Calculations on BaSrMg6Ag4 in Pmmm, orthorhombic (1 + 1 superlattice) with v2-sregTM yield a N(E) within ~0.4 eV of EF of 0.556 states/eV per atom.

With MS-B86bl, we obtain for TiWRu6Al4 in Pmmm, orthorhombic (1 + 1 superlattice) (remark: doubtful: it includes the strain energy of another functional's geometry) a formation enthalpy of -0.67 eV per atom.

Calculations on a 2D sheet of Mn2SSe2 (two layers, parallel, Se over Se) with r²SCAN+rVV10 yield a N(E) within ~0.2 eV of EF of 0.264 states/eV per atom, a spin polarization near EF of 99.99 %, a largest local spin magnetic moment μ_spin of 4.017 μB and an interlayer binding energy of the bilayer of 0.241 J/m2.

With DFT-HSE06, we obtain for hexagonal Y2O3 in P-3m1, trigonal a theoretical bandgap of 5.77 eV. Experiment gives Y2O3 (Ia-3) a band gap of 5.6 eV (approximate).

Calculations on a 2D sheet of SnAsSe3 (two layers, turned 180°, Se over Se) with rev-vdW-DF2 yield a work function φ of 5.37 eV.

With DFT-r2SCAN, we obtain for Gd2B3C2 in Cmmm a N(E) within ~0.4 eV of EF of 0.257 states/eV per atom, a spin polarization near EF of 0.33 % and a largest local spin magnetic moment μ_spin of 6.987 μB.

Calculations on ScInSe2 in R3m, rhombohedral with DFT-PBEsol yield a formation enthalpy of -1.17 eV per atom.

With MACE-MPA-0 (machine-learned potential), we obtain for Ti4Cu3Ni3 in Cmme, orthorhombic (2 + 2 superlattice) an average volume per atom of 13.6 Å³/atom.

With r²SCAN+rVV10, we obtain for a sheet of FeCl2 (two layers, turned 180°, Cl over Cl) a total magnetic moment per atom of 1.33 μB per atom.

With DFT-PBEsol, we obtain for Pd2CuNiIn4Bi2 in P3m1, trigonal (1 + 1 superlattice) a theoretical bandgap of 0.00 eV.

Calculations on LaAuIn3 in I4mm, tetragonal with DFT-HSE06 yield a formation enthalpy of -0.60 eV per atom.

Calculations on chalcopyrite ZnSiAs2 in I-42d, tetragonal with DFT-r2SCAN yield a formation enthalpy of -0.28 eV per atom. As measured, ZnSiAs2 (I-42d) has a formation enthalpy of -92.9 kJ/mol, or -0.241 eV/atom.